We ran DFT (r2SCAN) on the (010) face of Ba2CaUO6 [P21/c] (terminated by O over O and Ba2CaUO2) and found that its γ_surf is 1.04 J/m².
When the (100) face of ZrSnBi [P4/nmm] (terminated by a half layer of ZrSnBi over ZrSnBi) is calculated with r2SCAN+rVV10, the γ_surf is 1.32 J/m².
In experiments on Al (Fm-3m), the mean surface energy is 1.08 J/m² (polycrystal). When the (0001) face of hcp aluminium [P63/mmc] (terminated by Al over Al) is calculated with DFT (r2SCAN), the γ_surf is 0.84 J/m².
We ran DFT (r2SCAN) on the (010) face of calcium metavanadate (CaV2O6) [C2/m] (terminated by CaV2O6 over CaV2O6) and found that its γ_surf is 0.66 J/m².
We ran DFT (r2SCAN) on the (001) surface of CaSc4Rh5 [P4/mmm] (ending in half a plane of Ca over Rh) and found that its γ_surf is 1.15 J/m².
When the (01-1) face of Y4Zr3O12 [P-1] (terminated by 2 O over O) is calculated with DFT (r2SCAN), the γ_surf is 1.05 J/m².
When the (100) face of BaAgTeF [P4/nmm] (terminated by BaAgTeF over BaAgTeF) is calculated with r2SCAN+rVV10, the γ_surf is 0.68 J/m².
When the (31-2) face of SrCa4Se5 [C2/m] (terminated by SrCa4Se5 over SrCa4Se5) is calculated with r2SCAN+rVV10, the γ_surf is 0.55 J/m².
We ran DFT (r2SCAN) on the (011) face of magnesium chromate(VI) (MgCrO4) [Cmcm] (terminated by 4 O over Cr) and found that its γ_surf is 0.55 J/m².
When the (110) face of cristobalite-like germanium(IV) selenide [I-42d] (terminated by a half layer of GeSe2 over GeSe2) is calculated with r2SCAN+rVV10, the γ_surf is 0.48 J/m².
When the (10-1) surface of Sr2FeTaO6 [P21/c] (ending in 2 O over O) is calculated with r2SCAN+U, the γ_surf is 1.41 J/m².
We ran DFT (r2SCAN) on the (010) face of Ca2TiO4 [Fddd] (terminated by 2 O over Ca) and found that its γ_surf is 0.94 J/m².
When the (100) surface of Li2CoSiO4 [Pna21] (ending in LiCoO2 over SiO) is calculated with r2SCAN+U, the γ_surf is 1.00 J/m².
We ran DFT (r2SCAN) on the (131) surface of Cr2B3 [Cmcm] (ending in B over CrB2) and found that its γ_surf is 2.35 J/m².
When the (010) face of YRhO3 [Pnma] (terminated by a half layer of Rh over O) is calculated with DFT (r2SCAN), the γ_surf is 2.34 J/m².
We ran DFT (r2SCAN) on the (110) face of γ-lithium iodate (terminated by O over I and O) and found that its γ_surf is 0.47 J/m².
We ran DFT (r2SCAN) on the (201) face of YZr3N4 [Cmmm] (terminated by YZr3N4 over YZr3N4) and found that its γ_surf is 1.46 J/m².
When the (110) face of indium(II) sulfide (InS) [Pnnm] (terminated by S over S and In) is calculated with DFT (r2SCAN), the γ_surf is 0.50 J/m².
When the (11-212) surface of SrZnCr2O8 [R-3] (ending in 2 O (out of SrZnCr2O8) over SrZnCr2O6 (out of SrZnCr2O8) and SrZnCr2O8) is calculated with DFT (r2SCAN), the γ_surf is 0.38 J/m².
We ran DFT (r2SCAN) on the (010) face of BaAl4O7 [Pmn21] (terminated by 2 O over BaAl2) and found that its γ_surf is 1.45 J/m².
When the (100) face of calcium dioxide (CaO2) [Pna21] (terminated by O over Ca) is calculated with DFT (r2SCAN), the γ_surf is 1.30 J/m².
When the (10-11) face of BiScS2 [R-3m] (terminated by a half layer of Bi over S) is calculated with DFT (r2SCAN), the γ_surf is 0.53 J/m².
When the (001) face of Mg3Ta2O8 [C2/c] (terminated by Mg over O) is calculated with DFT (r2SCAN), the γ_surf is 0.87 J/m².
We ran DFT (r2SCAN) on the (101) face of Mo5Ge3 [I4/mcm] (terminated by Mo over Ge) and found that its γ_surf is 1.83 J/m².
We ran DFT (r2SCAN) on the (0001) face of NiAs-type nickel bismuthide (terminated by a half layer of Bi over Ni) and found that its γ_surf is 1.07 J/m².
We ran DFT (r2SCAN) on the (210) face of NbCrP [Pnma] (terminated by P over Nb) and found that its γ_surf is 1.84 J/m².
When the (001) face of CaBiVO5 [Pbca] (terminated by O over O) is calculated with DFT (r2SCAN), the γ_surf is 0.76 J/m².
We ran DFT (r2SCAN) on the (011) surface of CuPO3F [P-1] (ending in F over O) and found that its γ_surf is 0.07 J/m².
We ran r2SCAN+rVV10 on the (11-2) face of SrNi(CN)4·5H2O [C2/m] (terminated by SrN2H2 over C2N2H3O2) and found that its γ_surf is 0.29 J/m².
We ran DFT (r2SCAN) on the (31-40) face of Ba3InCl3F6 [P63/m] (terminated by 2 Cl over BaCl (out of BaClF6), 2 F (out of BaClF6), Ba, Ba, In, 2 Cl, BaClF4 (out of BaClF6), 6 F (out of BaClF6) and Ba) and found that its γ_surf is 0.34 J/m².
When the (10-10) face of BaCa2Se3 [P-3m1] (terminated by Se (out of CaSe) over Ca (out of CaSe) and BaSe) is calculated with r2SCAN+rVV10, the γ_surf is 1.04 J/m².
We ran DFT (r2SCAN) on the (111) surface of Ba2BiIrO6 [P-1] (ending in half a plane of Bi over Ba) and found that its γ_surf is 0.61 J/m².